Calculated properties

Crystal & Space group & System & Theory & Remark & Result \\
\hline
h-BN & P63/mmc & Be on B's site next to C on B's site, at the measured lattice, charge -1, spin 1/2, about Cs symmetry, nucleus: N with 1 C at 1.36 Å, 1 B at 1.41 Å and 1 Be at 1.56 Å, 1.36 Å from the atom with the most spin & r2SCAN on HSE06 geometries & in a test radical the isotropic part was over 25% off the all-electron value & a$_{iso}$(¹⁴N) -4.87 MHz; axial part b of the ¹⁴N hyperfine interaction (A∥ = a$_{iso}$ + 2b) 1.28 MHz \\
w-AlN & - & V$_{\mathrm{Al}}$–Y$_{\mathrm{Al}}$ center, charge 0, spin 3/2, about Cs symmetry, nucleus: N with 3 Al at 1.87 to 1.90 Å and 1 Y at 2.61 Å, 3.46 Å from the atom with the most spin & HSE & - & a$_{iso}$(¹⁴N) 5.40 MHz; axial part b of the ¹⁴N hyperfine interaction (A∥ = a$_{iso}$ + 2b) 3.09 MHz; e²Qq/h (¹⁴N) 0.63 MHz; nuclear quadrupole coupling asymmetry η 0.53; spin density integrated over the atom's Voronoi cell 0.189 electrons; integrated s spin density inside the atomic PAW sphere 0.008 electrons \\
wurtzite GaN & P63mc & F on N's site next to Li on Ga's site, charge +1, spin 1/2, about Cs symmetry, nucleus: N with 4 Ga at 1.94 to 1.95 Å, 3.0 Å from the atom with the most spin & PBEsol on HSE06 geometries & - & a$_{iso}$(¹⁴N) 2.10 MHz; axial part b of the ¹⁴N hyperfine interaction (A∥ = a$_{iso}$ + 2b) 2.85 MHz; e²Qq/h (¹⁴N) 0.36 MHz; spin density integrated over the atom's Voronoi cell 0.053 electrons \\
C & Fd-3m & Ge on C's site next to N on C's site, charge 0, spin 1/2, about Cs symmetry, nucleus: N with 2 C at 1.43 Å and 1 Ge at 1.73 Å, part of the defect, 2.02 Å from the atom with the most spin & r2SCAN on HSE06 geometries & in a test radical the isotropic part was over 25% off the all-electron value & a$_{iso}$(¹⁴N) 109 MHz; axial part b of the ¹⁴N hyperfine interaction (A∥ = a$_{iso}$ + 2b) 9.71 MHz \\
zircon (ZrSiO$_4$) & - & V$_{\mathrm{O}}$–N$_{\mathrm{O}}$ center, charge +2, spin 1/2, about Cs symmetry, nucleus: N with 1 Si at 1.77 Å and 2 Zr at 2.23 to 2.28 Å, part of the defect and with the most spin & PBEsol on HSE06 geometries & - & a$_{iso}$(¹⁴N) 19.0 MHz; axial part b of the ¹⁴N hyperfine interaction (A∥ = a$_{iso}$ + 2b) 35.5 MHz; e²Qq/h (¹⁴N) 4.82 MHz; spin density integrated over the atom's Voronoi cell 0.793 electrons \\
β-Si3N4 & P63/m & interstitial Ag, charge -2, spin 1/2, about Cs symmetry, nucleus: N with 3 Si at 1.67 to 1.74 Å, 3.98 Å from the atom with the most spin & r2SCAN on HSE06 geometries & this charge is never the stable one; in a test radical the isotropic part was over 25% off the all-electron value & a$_{iso}$(¹⁴N) 7.34 MHz; axial part b of the ¹⁴N hyperfine interaction (A∥ = a$_{iso}$ + 2b) 0.58 MHz \\